First-principles data

| formula | space group | functional | remark | result |
|---|---|---|---|---|
| ordered Cd$_{0.25}$Hg$_{0.75}$Te | P-43m | r2SCAN meta-GGA | - | Voigt–Reuss–Hill shear modulus 13.40 GPa; aggregate Young's modulus Y (VRH) 36.15 GPa; c$_{11}$ 50.10 GPa; c$_{12}$ 34.67 GPa; c$_{44}$ 19.40 GPa; VRH Poisson's ratio 0.349 |
| ZrHfN2 | P-6m2 | MACE-MPA-0 (machine-learned potential) | - | Voigt–Reuss–Hill shear modulus 150.2 GPa; aggregate Young's modulus Y (VRH) 375.1 GPa; c$_{11}$ 462.8 GPa; c$_{12}$ 138.9 GPa; c$_{13}$ 131.9 GPa; c$_{33}$ 507.3 GPa |
| B2 PdMn | Pm-3m | MACE-MPA-0 (machine-learned potential) | not the ground state | Voigt–Reuss–Hill shear modulus 42.31 GPa; aggregate Young's modulus Y (VRH) 115.8 GPa; c$_{11}$ 164.3 GPa; c$_{12}$ 139.0 GPa; c$_{44}$ 89.07 GPa; VRH Poisson's ratio 0.369 |
| Sr$_{2}$ScAsO$_{6}$ | P4/mmm | PET-OMAD-S (machine-learned potential) | - | Voigt–Reuss–Hill shear modulus 88.94 GPa; aggregate Young's modulus Y (VRH) 221.0 GPa; c$_{11}$ 290.1 GPa; c$_{12}$ 81.23 GPa; c$_{13}$ 64.37 GPa; c$_{33}$ 288.9 GPa |